Calculated properties

S2 Se4 Ti1 Zr2 (P3m1, no. 156), pressurized to 0.5 GPa by LDA → volume 21.0 Å³ per atom
Mg3WCu12 (P4/mmm) by r²SCAN → volume 13.0 Å³ per atom